Computed values

Ag$_{3}$Ba (No. 166) / r2SCAN meta-GGA / compression modulus 42 GPa
La$_{2}$SrP$_{2}$N$_{6}$ (No. 2) / r2SCAN meta-GGA / principal component of the electric field gradient at the strontium site -6.02 ×10²¹ V/m² / EFG asymmetry parameter η at the Sr site 0.84 / modulus of the strontium nuclear quadrupole coupling e²Qq/h 44.4 MHz / highest ν$_{NQR}$(Sr) 6.96 MHz / principal component of the electric field gradient at the lanthanum site -8.41 ×10²¹ V/m² / EFG asymmetry parameter η at the La site 0.96